Relaxed structures from a DFT study of the etch step *HfCl + *O + HCl(g) → *HfCl-Cl + *O-H (HCl splitting its H-Cl bond; once the site has reacted with 1 HCl) on bare amorphous HfO2

They can include metastable forms and reference structures, such as a clean host or a free molecule. Learned potentials proposed many of the starting structures, and made any amorphous part.

A slab (Cl2H8Hf28O59), relaxed in r2SCAN+rVV10 with the first 49 atoms held:
97
Lattice="11.0452 0 0 -0.3012 10.8186 0 0 0 27.5" pbc="T T F"
H 3.936 6.808 6
O 4.147 7.473 6.655
H 0.503 1.544 7.021
H 2.618 3.776 7.005
O 1.034 0.885 7.479
O 1.971 3.436 7.627
H 6.892 8.544 7.691
O 1.544 9.102 7.869
O 9.528 8.735 8.066
Hf 3.057 7.979 8.209
H 4.377 10.627 8.22
O 2.018 6.307 8.3
O 4.565 9.685 8.312
O 6.901 8.257 8.61
Hf -0.088 9.996 8.559
O 10.165 4.413 8.75
Hf 2.333 1.742 8.914
O 4.261 1.958 8.916
Hf 1.026 4.792 8.981
H 6.879 6.044 8.958
O 9.872 0.572 9.287
O 6.962 5.309 9.578
O 7.571 2.533 9.751
Hf 8.725 8.243 9.782
O 1.72 0.124 9.932
Hf 5.617 9.168 10.042
O 1.548 3.061 10.13
Hf 8.717 4.309 10.109
O 3.958 7.954 10.117
Hf 5.618 2.347 10.356
O 9.403 6.454 10.389
O 10.53 9.066 10.431
O 5.564 0.263 10.567
Hf 8.797 1.012 10.78
O 7.66 9.826 10.836
O 0.983 5.385 10.872
O 5.046 4.194 10.951
O 6.887 7.56 10.973
O 9.74 2.813 11.215
Hf 6.206 5.764 11.69
O 1.466 8.172 11.661
Hf 0.733 10.249 11.7
Hf -0.152 6.857 11.828
Hf 0.517 3.438 11.92
O 7.726 4.499 11.956
O 4.279 2.079 12.061
O 6.846 1.814 12.203
Hf 3.387 7.977 12.179
O 5.192 9.052 12.168
O 9.932 0.142 12.277
O 0.987 1.446 12.329
O 4.128 6.11 12.371
Hf 5.138 0.277 12.624
O 2.856 10.191 12.551
Hf 3.971 3.939 12.747
O 10.355 5.068 12.677
Hf 7.381 8.731 12.736
O 9.401 8.08 12.822
O 2.052 4.054 13.149
O 6.717 6.93 13.409
Hf 7.464 3.11 13.627
O 6.645 10.434 13.598
O 5.725 4.447 13.69
O 0.498 9.883 13.741
O 0.506 6.944 13.899
Hf 10.737 1.013 13.976
O -0.046 3.073 14.071
O 8.736 1.638 14.315
O 3.149 8.168 14.257
O 4.44 0.509 14.487
O 8.307 4.8 14.533
Hf 10.339 5.054 14.714
O 3.723 3.256 14.829
Hf 10.256 8.562 14.754
Hf 2.367 10.218 14.845
O 7.976 8.693 14.903
O 1.545 1.152 15.048
Hf 1.774 3.165 15.183
Hf 7.614 6.58 15.167
O 6.339 2.532 15.252
Hf 1.994 6.953 15.308
Hf 7.692 10.782 15.251
O 9.705 10.455 15.416
O 1.15 5.094 15.582
O 9.602 6.787 15.629
Hf 5.275 4.243 15.784
O 1.043 8.547 15.926
O 3.606 5.727 16.206
Hf 4.994 1.024 16.336
O 6.358 5.786 16.365
O 6.638 0.049 16.647
O 3.209 10.6 16.631
Cl 9.938 3.575 16.735
H 3.064 5.208 16.83
O 4.988 2.89 17.381
Cl 2.114 3.045 17.642
H 4.165 3.034 17.893
